First-principles data

cerium-doped ZrO₂ in the polar Pca2_1 phase, Ce on 6.25% of cation sites, (111) film, in-plane biaxial strain -1%, a single quasi-random Zr₃₀Ce₂O₆₄ configuration, best (lowest) unconstrained path found for reversing P in 32 f.u. by DFT-PBEsol (remark: not checked against measurements) => barrier height for polarization switching 24.9 meV per formula unit